Within PBE, a tetragonal GaAl2PAs2(100) slab (I-4m2, tetragonal) (4.0-Å-thick slab) is found to have a valence band maximum below the vacuum level of 5.49 eV.
Within PBE, a monoclinic ruthenium nickel germanide RuNiGe2(100) slab (P21, monoclinic) (14.1-Å-thick slab) is found to have a DOS near EF (about ±0.2 eV) of 0.481 states/eV per atom.
Fe (Fm-3m) was studied in r2SCAN (remark: doubtful), where its DOS near EF (about ±0.4 eV) equals 1.563 states/eV per atom.
The point defect Lu_La in tetragonal lanthanum bismuth oxide La2BiO2 (I4/mmm, tetragonal) (with 25% lutetium) was studied in r2SCAN, where its DOS near EF (about ±0.4 eV) equals 0.146 states/eV per atom.
Within rev-vdW-DF2, a 2D sheet of 2H-WTe2 (N = 3 layers) is found to have a conduction band minimum below the vacuum level of 3.91 eV.
L12 Pd3Au (Pm-3m) was studied in PBE, where its average volume per atom equals 15.9 A^3/atom.
The (110) surface of ScAlN2 (P4/mmm) (6.4 Å film) was studied in PBEsol, where its conduction band minimum below the vacuum level equals 2.34 eV.
The point defect Bi_Se in trigonal Cd2SSe (P3m1, trigonal) (site fraction 1/9) was studied in PBE (remark: doubtful), where its net magnetic moment of the simulation cell (spin only) equals 1 μ_B.